Simulation summary

According to DFT-HSE06, Ga-site Mn in InGaZnO4 (P2/m, monoclinic) (Ga and Zn ordered in rows, charge +1, spin 3/2, about Cs symmetry, nucleus: Mn with 5 O at 1.78 to 2.02 Å, part of the defect and with the most spin) (remark: not checked against measurements) has a nuclear quadrupole coupling constant of ⁵⁵Mn of 40.2 MHz and an asymmetry parameter of the electric-field-gradient (EFG) tensor of 0.50.
According to r2SCAN+rVV10, one NH3 molecule in organosilicate glass (SiCOH) with two methyl groups to three Si (modelled as Si27C18O45H54) (at one cell's bottleneck, centred 1.82 Å from the nearest atom of the undisturbed glass, closest contact H to H 2.22 Å, at the transition state) (remark: the glass is a bond-switching model) has a 7th highest harmonic normal-mode frequency of the gas species with the glass network fixed of 300 1/cm, a 8th highest harmonic normal-mode frequency of the gas species with the glass network fixed of 200 1/cm, a 9th highest harmonic normal-mode frequency of the gas species with the glass network fixed of 180 1/cm, a 10th highest harmonic normal-mode frequency of the gas species with the glass network fixed of 140 1/cm and a 11th highest harmonic normal-mode frequency of the gas species with the glass network fixed of 110 1/cm.
At the r2SCAN-D4//ωB97X-D3(BJ) level, H⁺ fragment ion production via e⁻ + C2H6 → C2H5 + H⁺ + 2e⁻ in the gas phase (parent molecule: ethane) shows a thermochemical threshold at 0 K of 17.65 eV.
At the ωB97M-V//ωB97X-D3(BJ) level, the gas-phase dissociation Rh(hfac)⁺ → Rh⁺ + hfac (hfac: hexafluoroacetylacetonato) (remark: not checked against measurements; an atom's spin-orbit lowering may be too small) shows a fragmentation energy at 0 K of 2.82 eV.
At the rev-vdW-DF2 level, atomic O adsorbed on Al-terminated RuAl(100) precovered with 20.5 O per nm² (surface cell area 1.07 nm²) (remark: the surface itself rearranges; an adsorbed state may be short-lived; the layer has a lower arrangement that the search missed; may include a further rebuilding of the surface) shows a net adsorbate charge (Bader partitioning of the electron density) of -1.36 e, an adsorption-induced work function change of 0.45 eV and a harmonic ν_max of the adsorbate of 552 1/cm.
At the transition-state theory on ωB97M-V//r2SCAN+rVV10 level, the reaction O-H* + GeCl4 → O-GeCl3* + HCl on a-SiO2 in the dried state (surface concentration of free OH: 1.4/nm²) with Si sites that are strained and exposed (supercell area 1.45 nm², p_gas = 10 Pa) (remark: not checked against measurements; one patch of a glass that a learned potential made; the slab has a lower form) shows an Ea for desorption of the gaseous product (Arrhenius, 250 °C) of 0.18 eV and a log10 of the desorption rate constant of the gaseous product in s⁻¹ at 250 °C of 12.7.
At the LAK level, BaPtAs2 (Cmcm, orthorhombic) (r2SCAN cell and atomic positions, with b > a > c) shows a product of bulk resistivity and electron mean free path for current along a, with constant mean free path of 19.3 ×10⁻¹⁶ Ω m², a (ρ₀λ)_b, constant mean free path of 56.5 ×10⁻¹⁶ Ω m², a product of bulk resistivity and electron mean free path for current along c, with constant mean free path of 16.3 ×10⁻¹⁶ Ω m² and a resistivity-mean free path product ρλ in the constant-λ approximation (from the orientationally averaged conductivity) of 22.9 ×10⁻¹⁶ Ω m².
At the PBE0-D3(BJ)/SMD//B3LYP-D4 with 12 explicit outer waters level, [Fe(H2O)6]2+ = [Fe(OH)(H2O)5]+ + H+ (aqueous) (remark: the same calculation in ωB97M-V/SMD missed its lab check; the method's mean absolute error on like measurements is 2.2 log units) shows an ionisation constant pKa at 25 °C of 5.7.